{"formula": "germanium vacancy close to the interface between SiO₂ and Si₀.₅Ge₀.₅(001) strained to the Si lattice constant", "case": "at a depth of 2.0 Å in the Si₀.₅Ge₀.₅ from interface 2, with 1 Ge + 3 Si as nearest neighbors", "xc": "HSE06 hybrid DFT", "remark": "one site in one model; one charge is only metastable; the defect moves or rebonds away from this site; not converged with the cell's size; this method missed its lab check", "vertical CTL from q = +2 to q = +1 with respect to the Si₀.₅Ge₀.₅ VBM [eV]": -0.30, "structural relaxation energy after vertical charging, q = +2 to q = +1 [eV]": 0.30, "ΔQ between the relaxed geometries of charge states +2 and +1 [amu^½ Å]": 4.2}